{"compound": "RbKPb2S3", "space_group": "Cm, no. 8", "method": "BEEF-vdW", "remark": "doubtful: the cell and its end members may not have kept one structure", "K2Pb2S3–Rb2Pb2S3 mixing energy (C2/m endmembers as reference) [meV per atom]": 0.117}